crystal & system & method & remark & IR intensity per cell with the field normal to the surface [km/mol] \\
\hline
β-Si3N4(0001) covered with NH2 (6.0 nm⁻²) and NH (6.0 nm⁻²) & band of the antisymmetric N-H stretch of weakly hydrogen-bonded NH2 bonded to Si (2 modes per cell) at the reacting site before the step N-H* + SiMe3Cl → N-SiMe3* + HCl, simulation cell of 1.5 nm² & DFT (PBEsol) & not checked against measurements & 15 \\
silicon (100)-(2×1) surface with one OH group and one hydrogen atom per dimer and the groups lined up on one side of the row & band of the umbrella of CH3 bonded to N (3 modes per cell) at the reacting site after the step O-H* + Hf(NEtMe)4 → O-Hf(NEtMe)3* + HNEtMe, simulation cell of 1.2 nm² & DFT (PBEsol) & not checked against measurements; the product may have lower forms & 0.7 \\